With r2SCAN on HSE06 geometries, we obtain for gallium at the hafnium position complexed with lanthanum at the zirconium position in ordered Hf0.5Zr0.5O2 [Pc, no. 7] (polar orthorhombic phase, Hf and Zr in alternate (001) planes, charge -1, spin 1/2, about C1 symmetry, nucleus: O with 1 Hf at 2.12 Å, 1 O at 2.13 Å and 2 Zr at 2.15 to 2.19 Å, with the most spin) (remark: this charge is never the stable one; in a test radical the isotropic part was over 25% off the all-electron value) a ¹⁷O Fermi contact term of -90.0 MHz and an A_dip(¹⁷O) (A∥ = A_iso + 2A_dip) of -79.0 MHz. With r2SCAN on HSE06 geometries, we obtain for magnesium at the aluminum position complexed with nitrogen at the oxygen position in θ-Al2O3 [C2/m, no. 12] (charge +1, spin 1/2, on the O site with 3 Al at a mean 1.83 Å and the Al site with 6 O at a mean 1.93 Å, about C1 symmetry, nucleus: O with 1 N at 1.38 Å and 2 Al at 1.86 to 2.23 Å, 1.38 Å from the atom with the most spin) (remark: in a test radical the isotropic part was over 25% off the all-electron value) a ¹⁷O Fermi contact term of -34.4 MHz and an A_dip(¹⁷O) (A∥ = A_iso + 2A_dip) of -35.1 MHz. Calculations on Mg on Hf's site next to N on O's site in HfO2 [Pca21] (charge +2, spin 1/2, on the O site with 3 Hf at a mean 2.10 Å, about C1 symmetry, nucleus: O with 1 N at 1.34 Å, 1 Mg at 2.09 Å and 2 Hf at 2.39 to 2.83 Å, 1.34 Å from the atom with the most spin) with DD-PBE0 on HSE06 geometries (remark: the electron may be partly the host's own) yield a ¹⁷O Fermi contact term of -20.5 MHz, an A_dip(¹⁷O) (A∥ = A_iso + 2A_dip) of -36.5 MHz, a ¹⁷O CQ of -12.3 MHz and a Voronoi spin population of the atom of 0.198 electrons. Calculations on Ta on Zr's site in monoclinic ZrO2 [P21/c] (charge 0, spin 1/2, about C1 symmetry, nucleus: O with 1 Ta at 2.15 Å and 3 Zr at 2.18 to 2.29 Å, 2.15 Å from the atom with the most spin) with DD-PBE0 on HSE06 geometries yield a ¹⁷O Fermi contact term of 1.56 MHz, an A_dip(¹⁷O) (A∥ = A_iso + 2A_dip) of -4.05 MHz, a ¹⁷O CQ of -1.18 MHz and a Voronoi spin population of the atom of 0.042 electrons. With r2SCAN on HSE06 geometries, we obtain for gallium at the germanium position complexed with gallium at the germanium position in rutile GeO2 [P42/mnm, no. 136] (charge 0, spin 1, about Cs symmetry, nucleus: O with 3 Ge at 1.89 to 1.90 Å, 4.9 Å from the atom with the most spin, mean of 2 alike) (remark: in a test radical the isotropic part was over 25% off the all-electron value) a ¹⁷O Fermi contact term of -2.82 MHz and an A_dip(¹⁷O) (A∥ = A_iso + 2A_dip) of -3.81 MHz. Calculations on lithium at the gallium position complexed with titanium at the gallium position in monoclinic Ga2O3 (charge 0, spin 1/2, on the Ga site with 4 O at a mean 1.84 Å and the Ga site with 6 O at a mean 2.00 Å, about C1 symmetry, nucleus: O with 3 Ga at 1.85 to 2.00 Å, 2.51 Å from the atom with the most spin) with HSE06 yield a ¹⁷O Fermi contact term of -32.0 MHz, an A_dip(¹⁷O) (A∥ = A_iso + 2A_dip) of -22.1 MHz, a ¹⁷O CQ of 3.51 MHz, an EFG asymmetry parameter η of 0.10, a Voronoi spin population of the atom of 0.125 electrons and a site-projected net spin of s character (PAW sphere) of 0.005 electrons. With HSE06, we obtain for technetium at the magnesium position in MgO [Fm-3m, no. 225] (charge +3, spin 1, about D4h symmetry, nucleus: O with 1 Tc at 1.93 Å and 5 Mg at 2.18 to 2.36 Å, 1.93 Å from the atom with the most spin, mean of 4 alike) a ¹⁷O Fermi contact term of -1.51 MHz, an A_dip(¹⁷O) (A∥ = A_iso + 2A_dip) of -6.54 MHz, a ¹⁷O CQ of 2.53 MHz, an EFG asymmetry parameter η of 0.56, a Voronoi spin population of the atom of 0.053 electrons and a p-projected spin magnetization within the atom's PAW sphere of 0.030 electrons.